Q: What does r2SCAN meta-GGA give for the (11-20) surface of Co2Cu5 (space group R-3m) (5.0 Å film)?
A: The mean distance to the nearest neighbour is 2.405 Å, the distance between the film's outermost nuclei is 3.630 Å and the shortest distance between two atoms is 2.327 Å.

Task: estimate the DFT (PBEsol) result for ordered Ge0.25Si0.75(100) surface (space group P-4m2) (5.8 Å thick hydrogen-passivated film).
Answer: electron affinity 3.39 eV